Relaxed structures from a DFT study of Rh(acac)(CO)2 adsorbed on Rh(111) precovered with 15.9 Zn per nm²

They can include metastable forms and reference structures, such as a clean host or a free molecule. Learned potentials proposed many of the starting structures, and made any amorphous part.

A slab (C7H7O4Rh101Zn25), relaxed in rev-vdW-DF2 with the first 50 atoms held:
144
Lattice="13.4753 0 0 -6.7377 11.67 0 0 0 27.5" pbc="T T F"
Rh 0 1.556 6
Rh 2.695 1.556 6
Rh 5.39 1.556 6
Rh 8.085 1.556 6
Rh 10.78 1.556 6
Rh -1.347 3.89 6
Rh 1.348 3.89 6
Rh 4.043 3.89 6
Rh 6.738 3.89 6
Rh 9.433 3.89 6
Rh -2.695 6.224 6
Rh 0 6.224 6
Rh 2.695 6.224 6
Rh 5.39 6.224 6
Rh 8.085 6.224 6
Rh -4.043 8.558 6
Rh -1.347 8.558 6
Rh 1.348 8.558 6
Rh 4.043 8.558 6
Rh 6.738 8.558 6
Rh -5.39 10.892 6
Rh -2.695 10.892 6
Rh 0 10.892 6
Rh 2.695 10.892 6
Rh 5.39 10.892 6
Rh 1.348 0.778 8.2
Rh 4.043 0.778 8.2
Rh 6.738 0.778 8.2
Rh 9.433 0.778 8.2
Rh 12.128 0.778 8.2
Rh 0 3.112 8.2
Rh 2.695 3.112 8.2
Rh 5.39 3.112 8.2
Rh 8.085 3.112 8.2
Rh 10.78 3.112 8.2
Rh -1.347 5.446 8.2
Rh 1.348 5.446 8.2
Rh 4.043 5.446 8.2
Rh 6.738 5.446 8.2
Rh 9.433 5.446 8.2
Rh -2.695 7.78 8.2
Rh 0 7.78 8.2
Rh 2.695 7.78 8.2
Rh 5.39 7.78 8.2
Rh 8.085 7.78 8.2
Rh -4.043 10.114 8.2
Rh -1.347 10.114 8.2
Rh 1.348 10.114 8.2
Rh 4.043 10.114 8.2
Rh 6.738 10.114 8.2
Rh 5.394 -0.001 10.364
Rh -1.345 2.333 10.366
Rh 1.35 2.332 10.366
Rh 4.045 2.333 10.366
Rh 6.74 2.332 10.365
Rh 9.435 2.332 10.365
Rh -2.693 4.667 10.366
Rh 0.003 4.666 10.365
Rh 2.698 4.667 10.367
Rh 5.393 4.667 10.366
Rh 8.087 4.67 10.37
Rh -4.04 7.001 10.372
Rh -1.346 7.001 10.366
Rh 1.35 7 10.366
Rh 4.045 7.001 10.366
Rh 6.741 7 10.37
Rh -5.387 9.334 10.37
Rh -2.695 9.333 10.37
Rh 0.002 9.335 10.365
Rh 2.698 9.335 10.363
Rh 5.396 9.333 10.372
Rh -6.735 11.668 10.366
Rh -4.04 11.669 10.366
Rh 1.351 11.668 10.364
Rh 4.044 11.668 10.363
Rh -0.004 1.559 12.582
Rh 2.692 1.559 12.583
Rh 5.387 1.558 12.583
Rh 8.081 1.557 12.579
Rh 10.777 1.556 12.578
Rh -1.349 3.893 12.58
Rh 1.344 3.892 12.582
Rh 4.038 3.892 12.583
Rh 6.733 3.889 12.578
Rh 9.429 3.89 12.578
Rh -2.697 6.225 12.584
Rh -0.003 6.224 12.58
Rh 2.691 6.226 12.582
Rh 5.385 6.226 12.579
Rh 8.081 6.231 12.602
Rh -4.05 8.558 12.602
Rh -1.35 8.562 12.579
Rh 1.346 8.561 12.577
Rh 4.037 8.561 12.579
Rh 6.74 8.557 12.597
Rh -5.394 10.896 12.579
Rh -2.696 10.897 12.576
Rh -0.003 10.895 12.579
Rh 2.692 10.894 12.58
Rh 5.385 10.896 12.578
Zn 1.342 0.785 14.724
Zn 4.041 0.783 14.726
Zn 6.736 0.779 14.725
Zn 9.43 0.779 14.722
Zn 12.123 0.781 14.725
Zn -0.003 3.115 14.726
Zn 2.691 3.115 14.726
Zn 5.385 3.112 14.726
Zn 8.079 3.108 14.72
Zn 10.781 3.108 14.707
Zn -1.347 5.447 14.733
Zn 1.344 5.448 14.726
Zn 4.036 5.447 14.725
Zn 6.723 5.435 14.71
Zn 9.432 5.435 14.712
Zn -2.686 7.784 14.714
Zn 0.004 7.782 14.706
Zn 2.69 7.783 14.724
Zn 5.378 7.784 14.708
Zn -4.039 10.135 14.705
Zn -1.347 10.121 14.72
Zn 1.346 10.116 14.722
Zn 4.038 10.117 14.725
Zn 6.726 10.123 14.709
Zn 8.094 7.778 14.806
H 9.722 3.096 17.681
H -0.281 8.688 17.689
Rh 8.78 7.561 17.772
O 9.236 5.568 17.912
O -2.704 8.025 17.913
C 6.982 7.15 17.961
C -5.114 9.358 17.962
C -1.751 7.196 18.147
C 10.4 5.075 18.15
C -1.878 5.801 18.235
O 5.883 6.886 18.183
H 0.416 7.12 18.226
O -5.358 10.46 18.191
H 11.419 3.162 18.268
C 10.415 3.589 18.378
H -0.969 5.234 18.431
C -0.407 7.832 18.367
H 10.052 3.383 19.399
H -0.363 8.221 19.398

A slab (C7H7O4Rh101Zn25), relaxed in rev-vdW-DF2 with the first 50 atoms held:
144
Lattice="13.4753 0 0 -6.7377 11.67 0 0 0 27.5" pbc="T T F"
Rh 0 1.556 6
Rh 2.695 1.556 6
Rh 5.39 1.556 6
Rh 8.085 1.556 6
Rh 10.78 1.556 6
Rh -1.347 3.89 6
Rh 1.348 3.89 6
Rh 4.043 3.89 6
Rh 6.738 3.89 6
Rh 9.433 3.89 6
Rh -2.695 6.224 6
Rh 0 6.224 6
Rh 2.695 6.224 6
Rh 5.39 6.224 6
Rh 8.085 6.224 6
Rh -4.043 8.558 6
Rh -1.347 8.558 6
Rh 1.348 8.558 6
Rh 4.043 8.558 6
Rh 6.738 8.558 6
Rh -5.39 10.892 6
Rh -2.695 10.892 6
Rh 0 10.892 6
Rh 2.695 10.892 6
Rh 5.39 10.892 6
Rh 1.348 0.778 8.2
Rh 4.043 0.778 8.2
Rh 6.738 0.778 8.2
Rh 9.433 0.778 8.2
Rh 12.128 0.778 8.2
Rh 0 3.112 8.2
Rh 2.695 3.112 8.2
Rh 5.39 3.112 8.2
Rh 8.085 3.112 8.2
Rh 10.78 3.112 8.2
Rh -1.347 5.446 8.2
Rh 1.348 5.446 8.2
Rh 4.043 5.446 8.2
Rh 6.738 5.446 8.2
Rh 9.433 5.446 8.2
Rh -2.695 7.78 8.2
Rh 0 7.78 8.2
Rh 2.695 7.78 8.2
Rh 5.39 7.78 8.2
Rh 8.085 7.78 8.2
Rh -4.043 10.114 8.2
Rh -1.347 10.114 8.2
Rh 1.348 10.114 8.2
Rh 4.043 10.114 8.2
Rh 6.738 10.114 8.2
Rh 10.783 -0.001 10.365
Rh -1.344 2.332 10.365
Rh 1.35 2.336 10.371
Rh 4.045 2.333 10.367
Rh 6.74 2.332 10.365
Rh 9.435 2.333 10.366
Rh -2.692 4.667 10.365
Rh 0.004 4.667 10.37
Rh 2.697 4.667 10.371
Rh 5.392 4.667 10.366
Rh 8.088 4.666 10.365
Rh -4.04 7.001 10.364
Rh -1.342 6.999 10.371
Rh 1.35 7 10.37
Rh 4.042 6.999 10.37
Rh 6.74 7.001 10.365
Rh -5.388 9.334 10.366
Rh -2.694 9.335 10.364
Rh 0.003 9.334 10.367
Rh 2.698 9.334 10.366
Rh 5.393 9.335 10.365
Rh -6.734 11.668 10.364
Rh -4.04 11.667 10.364
Rh -1.346 11.668 10.365
Rh 1.35 11.669 10.365
Rh -0.004 1.556 12.58
Rh 2.692 1.555 12.577
Rh 5.387 1.557 12.581
Rh 8.081 1.558 12.581
Rh 10.776 1.558 12.582
Rh -1.353 3.891 12.574
Rh 1.344 3.898 12.601
Rh 4.04 3.891 12.581
Rh 6.735 3.89 12.578
Rh 9.429 3.892 12.582
Rh -2.7 6.226 12.579
Rh 0.001 6.223 12.6
Rh 2.687 6.224 12.601
Rh 5.388 6.228 12.579
Rh 8.083 6.227 12.577
Rh -4.047 8.56 12.581
Rh -1.354 8.562 12.578
Rh 1.343 8.562 12.581
Rh 4.041 8.561 12.579
Rh 6.734 8.56 12.582
Rh -5.394 10.893 12.581
Rh -2.699 10.894 12.582
Rh -0.005 10.895 12.581
Rh 2.691 10.896 12.578
Rh 5.388 10.896 12.577
Zn 1.343 0.777 14.721
Zn 4.04 0.776 14.725
Zn 6.735 0.78 14.725
Zn 9.429 0.781 14.723
Zn 12.124 0.778 14.725
Zn -0.015 3.109 14.709
Zn 2.702 3.097 14.706
Zn 5.392 3.109 14.722
Zn 8.082 3.113 14.723
Zn 10.774 3.113 14.726
Zn -1.361 5.441 14.707
Zn 4.052 5.443 14.713
Zn 6.742 5.448 14.705
Zn 9.428 5.449 14.725
Zn -2.702 7.782 14.722
Zn -0.013 7.798 14.709
Zn 2.693 7.796 14.71
Zn 5.388 7.784 14.731
Zn 8.082 7.782 14.724
Zn -4.047 10.115 14.724
Zn -1.353 10.118 14.725
Zn 1.341 10.123 14.72
Zn 4.043 10.123 14.706
Zn 6.734 10.116 14.724
Zn 1.356 5.454 14.807
H 6.459 4.719 17.632
H 2.956 10.235 17.631
Rh 2.005 5.762 17.764
O 3.999 5.311 17.908
O 2.448 7.759 17.902
C 1.598 3.963 17.953
C 0.204 6.161 17.951
C 4.946 6.146 18.148
C 3.608 8.259 18.144
O 1.362 2.858 18.179
O -0.897 6.416 18.173
C 4.81 7.54 18.235
H 7.108 6.247 18.319
H 4.621 10.172 18.301
C 6.292 5.516 18.372
H 5.714 8.114 18.436
C 3.613 9.745 18.364
H 6.301 5.041 19.367
H 3.198 9.957 19.364

A slab (C7H7O4Rh101Zn25), relaxed in rev-vdW-DF2 with the first 50 atoms held:
144
Lattice="13.4753 0 0 -6.7377 11.67 0 0 0 27.5" pbc="T T F"
Rh 0 1.556 6
Rh 2.695 1.556 6
Rh 5.39 1.556 6
Rh 8.085 1.556 6
Rh 10.78 1.556 6
Rh -1.347 3.89 6
Rh 1.348 3.89 6
Rh 4.043 3.89 6
Rh 6.738 3.89 6
Rh 9.433 3.89 6
Rh -2.695 6.224 6
Rh 0 6.224 6
Rh 2.695 6.224 6
Rh 5.39 6.224 6
Rh 8.085 6.224 6
Rh -4.043 8.558 6
Rh -1.347 8.558 6
Rh 1.348 8.558 6
Rh 4.043 8.558 6
Rh 6.738 8.558 6
Rh -5.39 10.892 6
Rh -2.695 10.892 6
Rh 0 10.892 6
Rh 2.695 10.892 6
Rh 5.39 10.892 6
Rh 1.348 0.778 8.2
Rh 4.043 0.778 8.2
Rh 6.738 0.778 8.2
Rh 9.433 0.778 8.2
Rh 12.128 0.778 8.2
Rh 0 3.112 8.2
Rh 2.695 3.112 8.2
Rh 5.39 3.112 8.2
Rh 8.085 3.112 8.2
Rh 10.78 3.112 8.2
Rh -1.347 5.446 8.2
Rh 1.348 5.446 8.2
Rh 4.043 5.446 8.2
Rh 6.738 5.446 8.2
Rh 9.433 5.446 8.2
Rh -2.695 7.78 8.2
Rh 0 7.78 8.2
Rh 2.695 7.78 8.2
Rh 5.39 7.78 8.2
Rh 8.085 7.78 8.2
Rh -4.043 10.114 8.2
Rh -1.347 10.114 8.2
Rh 1.348 10.114 8.2
Rh 4.043 10.114 8.2
Rh 6.738 10.114 8.2
Rh 0.003 -0.001 10.364
Rh -1.345 2.333 10.366
Rh 1.35 2.332 10.365
Rh 4.045 2.332 10.365
Rh 6.74 2.333 10.366
Rh 9.435 2.333 10.367
Rh -2.692 4.667 10.367
Rh 0.003 4.667 10.366
Rh 2.697 4.67 10.371
Rh 5.392 4.667 10.366
Rh 8.088 4.666 10.365
Rh -4.04 7 10.366
Rh -1.345 7.001 10.366
Rh 1.351 7 10.37
Rh 4.045 7.001 10.372
Rh 6.739 7.001 10.366
Rh -5.388 9.335 10.365
Rh -2.692 9.335 10.363
Rh 0.006 9.333 10.372
Rh 2.698 9.334 10.37
Rh 5.39 9.333 10.37
Rh -4.039 11.668 10.364
Rh -1.346 11.668 10.363
Rh 1.35 11.668 10.366
Rh 4.045 11.669 10.366
Rh -0.003 1.558 12.583
Rh 2.691 1.557 12.58
Rh 5.387 1.557 12.578
Rh 8.081 1.559 12.582
Rh 10.777 1.559 12.583
Rh -1.352 3.892 12.583
Rh 1.343 3.889 12.578
Rh 4.039 3.89 12.578
Rh 6.736 3.893 12.58
Rh 9.429 3.892 12.582
Rh -2.699 6.226 12.582
Rh -0.005 6.226 12.579
Rh 2.691 6.231 12.602
Rh 5.388 6.225 12.584
Rh 8.082 6.224 12.58
Rh -4.044 8.561 12.577
Rh -1.353 8.561 12.578
Rh 1.35 8.557 12.598
Rh 4.034 8.559 12.602
Rh 6.736 8.562 12.578
Rh -5.393 10.895 12.579
Rh -2.698 10.894 12.58
Rh -0.006 10.896 12.578
Rh 2.691 10.896 12.579
Rh 5.389 10.897 12.577
Zn 1.346 0.779 14.725
Zn 4.04 0.78 14.723
Zn 6.733 0.782 14.724
Zn 9.428 0.785 14.724
Zn 12.126 0.784 14.726
Zn -0.005 3.112 14.726
Zn 2.689 3.109 14.72
Zn 5.391 3.109 14.707
Zn 8.082 3.116 14.726
Zn 10.776 3.115 14.725
Zn -1.355 5.447 14.724
Zn 1.333 5.435 14.708
Zn 4.043 5.435 14.713
Zn 6.738 5.448 14.732
Zn 9.429 5.448 14.726
Zn -2.7 7.783 14.724
Zn -0.013 7.785 14.707
Zn 5.399 7.784 14.712
Zn 8.09 7.782 14.706
Zn -4.045 10.117 14.721
Zn -1.353 10.117 14.725
Zn 1.335 10.124 14.707
Zn 4.046 10.135 14.707
Zn 6.738 10.122 14.719
Zn 2.704 7.779 14.809
H 4.553 3.148 17.612
H 7.738 8.813 17.629
Rh 3.331 7.562 17.77
O 3.879 5.592 17.905
O 5.298 8.117 17.917
C 1.554 7.069 17.955
C 2.829 9.338 17.959
C 5.061 5.154 18.162
O 0.467 6.757 18.175
C 6.286 7.334 18.17
O 2.531 10.427 18.187
C 6.222 5.935 18.267
H 6.173 3.302 18.371
C 5.14 3.67 18.381
H 8.447 7.344 18.381
C 7.596 8.036 18.395
H 7.152 5.411 18.479
H 4.683 3.429 19.355
H 7.563 8.545 19.371

A slab (C7H7O4Rh101Zn25), relaxed in rev-vdW-DF2 with the first 50 atoms held:
144
Lattice="13.4753 0 0 -6.7377 11.67 0 0 0 27.5" pbc="T T F"
Rh 0 1.556 6
Rh 2.695 1.556 6
Rh 5.39 1.556 6
Rh 8.085 1.556 6
Rh 10.78 1.556 6
Rh -1.347 3.89 6
Rh 1.348 3.89 6
Rh 4.043 3.89 6
Rh 6.738 3.89 6
Rh 9.433 3.89 6
Rh -2.695 6.224 6
Rh 0 6.224 6
Rh 2.695 6.224 6
Rh 5.39 6.224 6
Rh 8.085 6.224 6
Rh -4.043 8.558 6
Rh -1.347 8.558 6
Rh 1.348 8.558 6
Rh 4.043 8.558 6
Rh 6.738 8.558 6
Rh -5.39 10.892 6
Rh -2.695 10.892 6
Rh 0 10.892 6
Rh 2.695 10.892 6
Rh 5.39 10.892 6
Rh 1.348 0.778 8.2
Rh 4.043 0.778 8.2
Rh 6.738 0.778 8.2
Rh 9.433 0.778 8.2
Rh 12.128 0.778 8.2
Rh 0 3.112 8.2
Rh 2.695 3.112 8.2
Rh 5.39 3.112 8.2
Rh 8.085 3.112 8.2
Rh 10.78 3.112 8.2
Rh -1.347 5.446 8.2
Rh 1.348 5.446 8.2
Rh 4.043 5.446 8.2
Rh 6.738 5.446 8.2
Rh 9.433 5.446 8.2
Rh -2.695 7.78 8.2
Rh 0 7.78 8.2
Rh 2.695 7.78 8.2
Rh 5.39 7.78 8.2
Rh 8.085 7.78 8.2
Rh -4.043 10.114 8.2
Rh -1.347 10.114 8.2
Rh 1.348 10.114 8.2
Rh 4.043 10.114 8.2
Rh 6.738 10.114 8.2
Rh 8.088 -0.001 10.365
Rh 10.783 -0.001 10.363
Rh -1.346 2.332 10.363
Rh 1.35 2.332 10.366
Rh 4.045 2.333 10.366
Rh 6.741 2.333 10.364
Rh 9.436 2.332 10.364
Rh -2.693 4.666 10.365
Rh 0.003 4.667 10.366
Rh 2.698 4.666 10.367
Rh 5.393 4.667 10.366
Rh 8.088 4.665 10.364
Rh -4.041 7.004 10.37
Rh -1.346 7.001 10.366
Rh 1.351 7 10.365
Rh 4.045 7 10.367
Rh 6.74 7.001 10.366
Rh -5.387 9.334 10.37
Rh -2.693 9.335 10.372
Rh 0.002 9.335 10.366
Rh 2.698 9.334 10.366
Rh 5.393 9.335 10.366
Rh -6.732 11.667 10.372
Rh -4.039 11.668 10.37
Rh -1.348 11.667 10.37
Rh -0.005 1.56 12.578
Rh 2.691 1.56 12.579
Rh 5.389 1.561 12.577
Rh 8.082 1.559 12.579
Rh 10.777 1.558 12.58
Rh -1.351 3.89 12.578
Rh 1.344 3.893 12.582
Rh 4.039 3.893 12.583
Rh 6.734 3.892 12.583
Rh 9.429 3.891 12.579
Rh -2.699 6.224 12.578
Rh -0.001 6.227 12.58
Rh 2.692 6.226 12.582
Rh 5.386 6.226 12.583
Rh 8.08 6.223 12.577
Rh -4.047 8.565 12.602
Rh -1.35 8.559 12.584
Rh 1.345 8.558 12.58
Rh 4.038 8.56 12.582
Rh 6.732 8.56 12.579
Rh -5.388 10.891 12.598
Rh -2.703 10.892 12.602
Rh -0.002 10.896 12.578
Rh 2.693 10.895 12.578
Rh 5.384 10.895 12.578
Zn 1.336 0.788 14.707
Zn 4.045 0.798 14.707
Zn 6.738 0.785 14.719
Zn 9.43 0.78 14.722
Zn 12.123 0.781 14.725
Zn -0.005 3.115 14.724
Zn 2.69 3.119 14.724
Zn 5.388 3.117 14.726
Zn 8.084 3.113 14.725
Zn 10.777 3.113 14.722
Zn -1.347 5.442 14.707
Zn 1.344 5.449 14.726
Zn 4.038 5.449 14.725
Zn 6.732 5.445 14.726
Zn 9.427 5.442 14.719
Zn -2.694 7.769 14.711
Zn 0 7.78 14.733
Zn 2.691 7.782 14.726
Zn 5.382 7.781 14.724
Zn 8.069 7.767 14.707
Zn -1.338 10.119 14.711
Zn 1.352 10.116 14.706
Zn 4.037 10.117 14.724
Zn 6.723 10.119 14.707
Zn -4.036 10.11 14.809
H -2.326 5.361 17.643
H 0.93 11.023 17.635
Rh -3.474 9.787 17.768
O -2.943 7.812 17.907
O -1.501 10.324 17.907
C -5.256 9.31 17.957
C -3.961 11.566 17.957
O 2.488 0.988 18.183
C -1.764 7.364 18.156
O 7.131 9.008 18.182
C -0.519 9.532 18.155
H -0.668 5.497 18.322
C -0.595 8.134 18.252
H 1.645 9.527 18.327
C -1.695 5.879 18.379
C 0.798 10.222 18.377
H 0.333 7.602 18.458
H -2.106 5.651 19.377
H 0.786 10.699 19.371
